- Co3CuAl4 (P4/mmm): r2SCAN cell parameter a 2.822 Å, unit-cell edge length c 11.70 Å